sinoite (disilicon dinitride oxide), under biaxial strain of -2% in the (010) plane by HSE -> theoretical minimum direct band gap 6.936 eV
Mo2TaW2 [I4/mmm] by GGA-PBE -> volume 16.4 A^3/atom
Bi2SiWO8 [Pm] by rev-vdW-DF2 (remark: doubtful) -> m_h* (harmonic average over directions) 1.317 mₑ
RuTeTi [F-43m], under biaxial strain of +3% in the (111) plane by GGA-PBEsol -> volume 19.3 A^3/atom
LaGdRu6Sn4 [P6/mmm] by GGA-PBEsol -> density 9.844 g/cm^3, mean NN distance 2.748 Å, a 5.695 Å, lattice parameter c 8.272 Å, avg. NN distance at the Gd site (18 neighbors) 3.440 Å
tantalum arsenide (TaAs) [I41md] by GGA-PBEsol -> volume 17.1 A^3/atom
Ag2Bi [P6/mmm] by MACE-MPA-0 (machine-learned potential) -> volume 23.2 A^3/atom
rock-salt germanium selenide by GGA-PBEsol -> density 5.851 g/cm^3, mean NN distance 2.781 Å, a 5.562 Å, avg. NN distance at the Ge site (6 neighbors) 2.781 Å; vs measured: a = 5.73 Å (high-temperature cubic B1); GeSe (orthorhombic, Pnma): density 5.6 g/cm³ (298 K)